We ran DD-r2SCAN on vanadium (V, which isn't a vacancy) on Ti's site in anatase TiO2 (I41/amd) (in its lowest form at each charge) (remark: not checked against measurements) and found that its relaxation volume (charge 0) is -1.1 Å³.
When tetragonal (P42/nmc) Hf0.5Zr0.5O2 with Gd on 3.12% of the cation sites, Sc on 3.12% of the cation sites and compensating vacancies on 1.56% of the O sites (stress-free, one quasi-random Hf15Zr15GdScO63 cell) is calculated with HSE06 on r2SCAN+rVV10 geometries (remark: the same calculation in r2SCAN+rVV10 missed its lab check), the energy relative to the polar Pca21 phase is 23.4 meV per formula unit.